## hexagonal SrRh3Zn2 (space group P6/mmm, hexagonal)
DFT-r2SCAN results
first-neighbor distance r(Rh–Zn): 2.54 Å
first-neighbor distance r(Sr–Zn): 3.18 Å

## orthorhombic Ba2CuGa3 (space group Pmm2, orthorhombic)
DFT-r2SCAN results
first-neighbor distance r(Cu–Ga): 2.51 Å
first-neighbor distance r(Ga–Ga): 2.54 Å
first-neighbor distance r(Ba–Ga): 3.54 Å

## monoclinic Na5TlSe4 (space group P21/m, monoclinic)
r2SCAN+rVV10 results
first-neighbor distance r(Tl–Se): 2.67 Å
first-neighbor distance r(Na–Se): 2.81 Å

## monoclinic MoRu (space group C2/m, monoclinic)
DFT-r2SCAN results
first-neighbor distance r(Mo–Mo): 2.58 Å
first-neighbor distance r(Ru–Ru): 2.66 Å

## tetragonal TiFe6Al (space group P4/mmm, tetragonal)
DFT-r2SCAN results
first-neighbor distance r(Fe–Al): 2.51 Å
first-neighbor distance r(Fe–Fe): 2.51 Å
first-neighbor distance r(Ti–Fe): 2.51 Å

## monoclinic K2LiScCl6 (space group P21/c, monoclinic)
r2SCAN+rVV10 results
first-neighbor distance r(Sc–Cl): 2.48 Å
first-neighbor distance r(Li–Cl): 2.54 Å
first-neighbor distance r(K–Cl): 3.12 Å

## FePt6Au (space group P4/mmm)
DFT-r2SCAN results
first-neighbor distance r(Fe–Pt): 2.71 Å
first-neighbor distance r(Pt–Pt): 2.71 Å
first-neighbor distance r(Pt–Au): 2.78 Å

## YCu2ScO2Se2 (space group P4mm)
DFT-r2SCAN results
first-neighbor distance r(Sc–O): 2.10 Å
first-neighbor distance r(Y–O): 2.23 Å
first-neighbor distance r(Cu–Se): 2.47 Å

## tetragonal NbPd5Zn4 (space group P4/mmm, tetragonal)
DFT-r2SCAN results
first-neighbor distance r(Pd–Zn): 2.64 Å
first-neighbor distance r(Nb–Pd): 2.84 Å

## orthorhombic WNi5Pt6 (space group Immm, orthorhombic)
DFT-r2SCAN results
first-neighbor distance r(Ni–Pt): 2.61 Å
first-neighbor distance r(W–Ni): 2.65 Å

## monoclinic MgV4O8 (space group C2, monoclinic)
r2SCAN+U results
first-neighbor distance r(V–O): 1.77 Å
first-neighbor distance r(Mg–O): 1.97 Å

## monoclinic LiTl2GaI4 (space group P2/m, monoclinic)
r2SCAN+rVV10 results
first-neighbor distance r(Li–I): 3.09 Å
first-neighbor distance r(Ga–I): 3.22 Å
first-neighbor distance r(Tl–I): 3.41 Å

## monoclinic Zr2Pd2Zn3 (space group C2/m, monoclinic)
DFT-r2SCAN results
first-neighbor distance r(Zn–Zn): 2.46 Å
first-neighbor distance r(Pd–Zn): 2.57 Å
first-neighbor distance r(Zr–Pd): 2.77 Å

## orthorhombic IrIn2 (space group Fddd, orthorhombic)
DFT-r2SCAN results
first-neighbor distance r(Ir–In): 2.70 Å

## triclinic Sr4Fe2WMoO12 (space group P-1, triclinic)
r2SCAN+U results
first-neighbor distance r(W–O): 1.92 Å
first-neighbor distance r(Fe–O): 1.93 Å
first-neighbor distance r(Mo–O): 1.98 Å
first-neighbor distance r(Sr–O): 2.54 Å

## monoclinic SrAlSn3 (space group C2/m, monoclinic)
DFT-r2SCAN results
first-neighbor distance r(Al–Al): 2.66 Å
first-neighbor distance r(Al–Sn): 2.87 Å
first-neighbor distance r(Sn–Sn): 2.91 Å
first-neighbor distance r(Sr–Sn): 3.38 Å

## SrMgInGe2 (space group I-4m2)
DFT-r2SCAN results
first-neighbor distance r(Ge–Ge): 2.68 Å
first-neighbor distance r(In–Ge): 2.81 Å
first-neighbor distance r(Mg–Ge): 2.81 Å
first-neighbor distance r(Sr–Ge): 3.41 Å

## RbSrCuF6 (space group Imma)
DFT-r2SCAN results
first-neighbor distance r(Cu–F): 1.87 Å
first-neighbor distance r(Sr–F): 2.35 Å
first-neighbor distance r(Rb–F): 2.79 Å

## orthorhombic LaZn2 (space group Imma, orthorhombic)
DFT-r2SCAN results
first-neighbor distance r(Zn–Zn): 2.62 Å
first-neighbor distance r(La–Zn): 3.14 Å

## rhombohedral Ca3LaMg8 (space group R3m, rhombohedral)
DFT-r2SCAN results
first-neighbor distance r(Mg–Mg): 3.10 Å
first-neighbor distance r(La–Mg): 3.63 Å
first-neighbor distance r(Ca–Mg): 3.64 Å

## K2CaH4 (space group I4/mmm)
DFT-r2SCAN results
first-neighbor distance r(Ca–H): 2.20 Å
first-neighbor distance r(K–H): 2.69 Å

## tetragonal RaHg2F8 (space group I422, tetragonal)
DFT-r2SCAN results
first-neighbor distance r(Hg–F): 2.05 Å
first-neighbor distance r(Ra–F): 2.75 Å

## orthorhombic La6Zn5Sn (space group Cmmm, orthorhombic)
DFT-r2SCAN results
first-neighbor distance r(La–Zn): 3.19 Å
first-neighbor distance r(La–Sn): 3.32 Å

## Ca9Al4 (space group I4/m)
DFT-r2SCAN results
first-neighbor distance r(Ca–Al): 3.17 Å